DFT results

We ran PBE on As$_\text{i}^{0}$ in AlGa$_4$As$_5$ in Cm (30-atom cell) and found that its calculated widest gap near the Fermi level is 0.373 eV and its calculated gap between filled and empty levels is 0.000 eV. In experiments on Al0.2Ga0.8As (alloy, F-43m), the band gap is 1.76 eV (film, low temperature, -400 mV bias, photocurrent onset).

We ran LDA on CaCl2-type TiO$_2$ (under -1.5% of biaxial strain in the (100) plane) and found that its calculated widest gap near the Fermi level is 1.790 eV and its calculated gap between filled and empty levels is 1.790 eV. Experimentally, unstrained TiO2 (phase not stated) has a band gap of 3.3 eV.

We ran LDA on Mo$_\text{Ta}$ in TaAgCu$_2$Se$_4$ in P$\bar{4}$2m (1 in 4) and found that its calculated widest gap near the Fermi level is 0.958 eV and its calculated gap between filled and empty levels is 0.000 eV.

When SiO$_2$ in I$\bar{4}$ is calculated with PBE, the calculated widest gap near the Fermi level is 5.638 eV and the calculated gap between filled and empty levels is 5.638 eV. As measured, SiO2 (amorphous, fused silica) has a band gap of 9.0 eV (298 K).